MGGAC run on HgInTeI [P3m1] finished: harmonic mean of the directional hole effective masses = 0.422 m_0
SevenNet-l3i5 (machine-learned potential) run on Ba2ZnO2Cl2 [C2/m] finished: cell volume per atom = 24.6 Å^3/atom